Ga2Au2Co [P3m1] by DFT-r2SCAN => total magnetic moment per atom 0.3 μB/atom
Al6CuNi4Rh [Amm2], neutral vacancy on the nickel sublattice (site 4 of 4), supercell of 24 atoms by DFT-PBEsol => density of states N(E) averaged over approximately E_F ± 0.4 eV 0.383 states/eV per atom
ordered Ba0.25Sr0.75SbH [P1] by DFT-PBEsol (remark: doubtful: the cell and its end members may not have kept one structure) => mixing enthalpy with respect to P1 BaSbH and P1 SrSbH 5.192 meV/atom
SrS3, (100) film, about 13 Å thick, with Se for the outermost S by DFT-PBEsol => electron affinity χ 4.0 eV
Ba2RuIrGa6 [Fm-3m], Sn substituting for Ga, 1 in 24 by DFT-r2SCAN (remark: doubtful: this method may have relaxed the cell to another structure than the given one) => density of states N(E) averaged over approximately E_F ± 0.4 eV 0.319 states/eV per atom
AgSeO3 [P-1], atomically thin sheet, 1 ML by rev-vdW-DF2 => E_form -0.5 eV per atom
Mg3CdZn2Se6 [Cm], P substituting for Se (site 2 of 6), 1 in 18 by BEEF-vdW => total magnetic moment per cell 0.998 μB, maximum local spin moment 0.266 μB
CuPd2Ca2, thin (100)-oriented layer, slab thickness of about 7 Å, indexed in the ordered cell, Ca atoms nearest the surface replaced with Mg by DFT-r2SCAN => electron work function 4.1 eV
Ni3CoFe [Cmcm] by DFT-PBEsol => B_0 229 GPa
PdRuO4 [Cmmm] by mBEEF => density of states N(E) averaged over approximately E_F ± 0.2 eV 0.599 states/eV per atom
Al6IrSi2 [P31m] by HISS (remark: doubtful) => density of states N(E) averaged over approximately E_F ± 0.4 eV 0.198 states/eV per atom
PtFe3(0001) slab [R-3m], 4.3-Å-thick slab by DFT-r2SCAN => calculated energy band gap 0.0 eV
HgK2Cl4(0 1 0) slab [C2/m], 4.2-Å-thick slab by DFT-PBEsol => electron affinity χ 3.5 eV
La8GeSe7 [I4/mmm], S substituting for Se (site 2 of 2), 1 in 14 by r2SCAN+rVV10 => density of states N(E) averaged over approximately E_F ± 0.4 eV 0.514 states/eV per atom
CdCu2GeTe4 [Fmm2] by AM05 => calculated energy band gap 0.0 eV
Y6P3TeSe2 [P-1], arsenic-for-phosphorus substitution (site 2 of 2), 1 in every 9 substituted by DFT-r2SCAN => ΔE_sub 0.2 eV
Ag3SiTe4 [I-42m], selenium-for-tellurium substitution, 1 in every 16 substituted by DFT-r2SCAN => a-axis lattice constant 6.225 Å, lattice constant c 12.45 Å, mean dopant-site bond length (CN = 4) 2.568 Å, volume change per atom -1.196 %
Ga2InTeSe2 [Cm] by MACE-MPA-0+D3(BJ) (machine-learned potential) => cell volume per atom 28 Å³ per atom
Zr4Mn [I4/m], (101) surface, 8.9 Å film by DFT-PBEsol => density of states N(E) averaged over approximately E_F ± 0.2 eV 1.133 states/eV per atom
Al25Sc2Ti9 [Immm], intermediate defect pair by DFT-HSE06 (remark: doubtful: it includes the strain energy of another functional's geometry) => binding energy E_b of the defect pair (negative for attraction) -0.359 eV
Ag2Pt3 [I4/mmm] by TASK => density of states N(E) averaged over approximately E_F ± 0.2 eV 1.009 states/eV per atom
Pb4SSe3 [Pmm2], neutral Cu interstitial, 32-atom cell by r2SCAN+rVV10 => calculated largest energy gap near the Fermi level 0.375 eV, calculated electronic gap between occupied and empty levels 0.000 eV
InLa2SrN [P4/mmm] by HSE12 => density of states N(E) averaged over approximately E_F ± 0.4 eV 0.307 states/eV per atom
AlGa2As3 [Cc], neutral vacancy on the arsenic sublattice (site 2 of 3), 48-atom host supercell, chemical potentials taken from the elemental phases by DFT-PBEsol (remark: doubtful) => E_f 3.1 eV